B$_{4}$As$_{3}$P (space group No. 215) was studied in GFN1-xTB (tight binding), where its mean electron mass equals 0.36 m_e.
Within r2SCAN+rVV10, YCrF$_{6}$ (space group No. 225) (remark: doubtful) is found to have a mean electron mass of 1.52 m_e.
zinc metasilicate (space group No. 38) was studied in DFT (r2SCAN), where its mean electron mass equals 0.43 m_e.
Within DFT (PBEsol), K2Be2PAs (space group P-6m2) is found to have a mean electron mass of 0.42 m_e.
Within DFT (r2SCAN), ScGaAl2N4 (space group R3m) is found to have a mean electron mass of 1.94 m_e.
Within DFT (PBEsol), Sc$_{2}$InAlN$_{4}$ (space group No. 65) (remark: doubtful) is found to have a mean electron mass of 0.28 m_e.
Within DFT (r2SCAN), Mg$_{4}$HgZnO$_{6}$ (space group No. 12) is found to have a mean electron mass of 0.33 m_e.
ZnAlAsTe (space group No. 160) was studied in DFT-LDA, where its mean electron mass equals 0.10 m_e.
Within WC, KNaMgTe2 (space group I-4m2) is found to have a mean electron mass of 0.19 m_e.
Hg$_{3}$ZnS$_{3}$Se (space group No. 6) was studied in TASK, where its mean electron mass equals 0.10 m_e.
RbTlO$_{2}$ (space group No. 160) was studied in SOGGA, where its mean electron mass equals 0.28 m_e.
Within DFT (PBEsol), Lu2ScBiO6 (space group R3) is found to have a mean electron mass of 2.18 m_e.
Within TASK, Rb3AuI4 (space group Cmmm) is found to have a mean electron mass of 1.13 m_e.
Hf4PdPt3Ge4 (space group P-43m) was studied in OFR2, where its mean electron mass equals 0.87 m_e.
Within DFT-LDA, Pb$_{3}$Mg$_{3}$Se$_{5}$Te (space group No. 156) is found to have a mean electron mass of 0.58 m_e.
Within DFT (r2SCAN), CaHgI2 (space group R-3m) is found to have a mean electron mass of 0.92 m_e.
AlSc3O6 (space group R3) was studied in r2SCAN+rVV10, where its mean electron mass equals 2.37 m_e.
Within DFT (PBEsol), tetragonal rutile tin dioxide (at 10 GPa) is found to have a mean electron mass of 0.20 m_e. In the lab, SnO2 (P42/mnm) at ambient pressure shows an electron mass of 0.3 m_e (density-of-states).
Ca4GeTe5 (space group I4/mmm) was studied in optB88-vdW, where its mean electron mass equals 0.14 m_e.
Within BEEF-vdW, CsIBr2 (space group P63/mmc) (remark: doubtful: it relaxed to a cell whose proportions differ from the given one's by over 8%) is found to have a mean electron mass of 0.94 m_e.
Within DFT (PBEsol), RbNaCdSnCl6 (space group R3) is found to have a mean electron mass of 0.51 m_e.
Within N12, CuAgGeS$_{2}$Te (space group No. 8) is found to have a mean electron mass of 0.11 m_e.
Lu3AlC2F4 (space group Cm) was studied in optB88-vdW, where its mean electron mass equals 0.69 m_e.
Within DFT (r2SCAN), MgZn2P2 (space group P-3m1) is found to have a mean electron mass of 0.23 m_e.
Within optB88-vdW, beta-copper aluminum oxide is found to have a mean electron mass of 0.62 m_e.
Within r2SCAN+D3(BJ), barium yttrium oxide (space group No. 227) is found to have a mean electron mass of 0.47 m_e.
BaSrBiTaO$_{6}$ (space group No. 146) was studied in DFT (r2SCAN), where its mean electron mass equals 0.65 m_e.
Within TASK, InGa$_{2}$AlSbP$_{3}$ (space group No. 6) (remark: doubtful) is found to have a mean electron mass of 0.18 m_e.
Within DFT (PBEsol), Mo$_{4}$Sn$_{3}$PbO$_{16}$ (space group No. 146) is found to have a mean electron mass of 4.17 m_e.
Within HISS+SOC, Sr$_{3}$Sb$_{2}$O$_{8}$ (space group No. 166) is found to have a mean electron mass of 0.42 m_e.
Li2CdI4 (space group Cmmm) was studied in DFT-LDA, where its mean electron mass equals 0.42 m_e.
Within DFT (PBEsol), Sn$_{2}$OFI (space group No. 67) is found to have a mean electron mass of 0.26 m_e.